Simulation summary

According to r2SCAN+rVV10, the (010) surface of U8VMo2Tc (space group Pmmm) has a surface energy of 2.61 J m⁻². At the r2SCAN level, Re<sub>3</sub>BaN<sub>6</sub> (space group P-62m, #189) shows a volumetric mass density of 9.17 g/cm^3, an energy above the convex hull of competing phases of -73 meV atom⁻¹, a cohesive energy per atom of 5.74 eV/atom and a density of states at the Fermi level of 0.12 per eV per atom. According to r2SCAN, Ge<sub>4</sub>Mo<sub>3</sub>N<sub>9</sub> (space group P6<sub>3</sub>/mmc, #194) has a reflectivity difference ΔR between polarisations at λ = 555 nm of 12 points. According to r2SCAN, Mo<sub>3</sub>O<sub>4</sub> (space group P6<sub>3</sub>/m, #176) has a modulus of rigidity (G) of 91 GPa and a Young modulus of 231 GPa. According to strained cells' levels (r2SCAN, without spin-orbit coupling), HgAs<sub>2</sub> (space group P4<sub>3</sub>2<sub>1</sub>2, #96) (temperature: 600, bands: hse06, carriers: electrons, doping: 19) has a CBM deformation potential E<sub>def</sub> of 1.0 eV. According to HSE06, B<sub>2</sub>AsP (space group Pna2<sub>1</sub>, #33) has a computed smallest valence-to-conduction band separation at the same k-point of 1.82 eV. According to r2SCAN, CaP<sub>4</sub> (space group P2<sub>1</sub>/c, #14) has a computed band gap E<sub>g</sub> of 0.59 eV. At the r2SCAN level, Sn<sub>2</sub>Ge(103) surface (space group P4<sub>2</sub>/ncm, #138) shows a surface energy of 0.74 J m⁻².